HSE06 predicts that the (010) surface plane of GeSiO₄ [#18] (4.7 Å thin film) has a calculated band gap of 5.49 eV. PBE predicts that a neutral vacant N site (next to 3 Ga and 1 Sc) in Ga₃ScAl₂N₆ [#157] (36 atoms/cell) has a largest spin moment on one atom of 0.177 μB. PBE gives the (112̄0) surface plane of Si₂CGe [#156] (5.2 Å thin film) a mean distance to the nearest neighbour of 2.050 Å, a distance between the film's outermost nuclei of 4.702 Å and a shortest distance between two atoms of 1.690 Å. PBE+D3(BJ) predicts that neutral F in an interstitial position in In₂GaAl₃N₆ [#8] (36-atom supercell, referenced to the pure elements) (remark: doubtful: it includes the strain energy of another functional's geometry) has a formation energy of -0.02 eV. r²SCAN predicts that the (010) surface plane of Ag₂CuSn [#6] (6.9 Å thin film) (remark: doubtful: it includes the strain energy of another functional's geometry) has a surface energy of 0.71 J/m2. PBEsol gives HfZrCN [P4/mmm] a density of states within about 0.4 eV of the Fermi level of 0.224 states/eV per atom. rVV10 predicts that SnBiSbS₄ [#160] has a volume of 25.9 Å³/atom. MACE-MPA-0 (machine-learned potential) gives RuIrCo [P3m1] a shear modulus (Hill average) of 167.7 GPa, a Young's modulus (Hill average) of 421.1 GPa, an elastic constant C11 of 583.6 GPa, an elastic constant C12 of 199.2 GPa, an elastic constant C13 of 137.1 GPa and an elastic constant C33 of 488.3 GPa. r²SCAN gives Mn3Pd3SiGe2 [P-62m] a magnetic moment of 1.22 μB/atom. RPBE gives the (100) surface plane of NaAlGe [#129] (10.5 Å thin film) (remark: doubtful: it includes the strain energy of another functional's geometry) a surface energy of 0.47 J/m2. PBE gives a neutral Al self-interstitial in In₂AlSb₃ [#156] (36 atoms/cell) a largest shift of a host atom of 2.721 Å. PBE gives the (112̄0) surface plane of CdHgSe₂ [#156] (8.8 Å thin film) an electron affinity of 4.60 eV. r²SCAN predicts that the (112̄0) surface plane of HfZr₃ [#187] (7.9 Å thin film) has a work function of 3.09 eV. LDA+SOC predicts that an ultrathin sheet of MoSSe [#164] (1-layer) (remark: doubtful) has an electron affinity of 3.87 eV. r²SCAN predicts that Ti6Mo6Al23Ga [Imm2] has a lattice constant a of 7.856 Å, a lattice constant b of 11.58 Å and a lattice constant c of 12.08 Å. PBEsol predicts that the (001) surface of NaBH4 [P42/nmc] (5.8 Å film) has a surface energy of 0.16 J/m2. PET-OMat-S (machine-learned potential) predicts that TiNb₂Al₉ [#12] has a bulk modulus of 119 GPa. PBE+D3(BJ) predicts that the (10-10) surface of Mg2ZnO3 [P-3m1] (7.8 Å film) (remark: doubtful: the gap is so narrow that the bands may be crossed or inverted) has a calculated band gap of 0.03 eV. PBE gives the (100) surface of Na2TeO3 [Pma2] (15.9 Å film) a calculated smallest direct gap of 3.147 eV. PBEsol+SOC gives the (0001) surface of 4H-Au [P63/mmc] (4.8 Å film) (remark: doubtful) a density of states within about 0.2 eV of the Fermi level of 0.327 states/eV per atom. HSE06@PBE predicts that Zr on the Al site (4-fold site) in theta-alumina (site fraction 1/12) has a calculated widest gap near the Fermi level of 4.420 eV, a calculated gap between filled and empty levels of 1.441 eV, a net spin moment of the cell of 1 μB and a largest spin moment on one atom of 0.504 μB. In experiments on undoped Al2O3 (θ, C2/m), the band gap is 7.4 eV. PBEsol predicts that the (110) surface plane of PdZnAl [#216] (8.3 Å thin film) has a mean distance to the nearest neighbour of 2.488 Å, a distance between the film's outermost nuclei of 7.212 Å and a shortest distance between two atoms of 2.407 Å. PET-OMAD-S (machine-learned potential) gives TaNbAsP [Imm2] a shear modulus (Hill average) of 92.35 GPa and a Young's modulus (Hill average) of 236.6 GPa. LDA gives Nb₂W₂S₅Te₃ [#8] (remark: doubtful: it includes the strain energy of another functional's geometry) an energy of mixing from W4S5Te3 and Nb4S5Te3 in the Cm structure of 3.494 meV/atom. PBEsol predicts that a neutral N vacancy (next to 4 Si) in SnSi5N8 [R-3m] (28-atom cell, from the pure elements) has a formation energy of 4.88 eV. r²SCAN gives the (001) surface plane of Cu2Sb-type manganese aluminum germanide (11.7 Å thin film) a magnetic moment of 1.00 μB/atom. PBE+D3(BJ) predicts that the (100) surface plane of Cd₂HgSSe₂ [#44] (6.4 Å thin film) has a calculated smallest direct gap of 1.169 eV. PBE gives the (110) surface plane of FeCoNi₂B₂ [#42] (7.3 Å thin film) a mean distance to the nearest neighbour of 2.035 Å, a distance between the film's outermost nuclei of 6.376 Å and a shortest distance between two atoms of 1.940 Å. r²SCAN+rVV10 gives hexagonal perovskite rubidium nickel chloride a bulk modulus of 25 GPa. PBEsol predicts that Ta₂Mo₂CN₃ [#156] has a density of states within about 0.4 eV of the Fermi level of 0.376 states/eV per atom. PBE+D3(BJ) predicts that Mo₄STe₇ [#6] has a lattice constant a of 6.222 Å, a lattice constant b of 3.407 Å, a lattice constant c of 13.18 Å, a density of 7.790 g/cm³, a mean distance to the nearest neighbour of 2.663 Å and a β of the conventional cell of 92.81 °. PBEsol+D3(BJ) predicts that the (112̄0) surface plane of CdHgSeTe [#156] (11.4 Å thin film) has an electron affinity of 4.22 eV.